formula & functional & remark & result \\
\hline
single Al atom on freestanding 1H-TaS$_2$ monolayer with one S vacancy in the top S layer & RPBE on rev-vdW-DF2 geometries & not checked against measurements & barrier to pass through the sheet from where it lands (from above) 2.98 eV; barrier to pass through the sheet from where it lands (from below) 2.70 eV \\
iridium adatom on freestanding polycrystalline-type graphene with a 21.8° tilt grain boundary of pentagon-heptagon (5-7) dislocations & rev-vdW-DF2 on r2SCAN+rVV10 geometries & not checked against measurements & barrier to pass through the sheet from where it lands 3.58 eV \\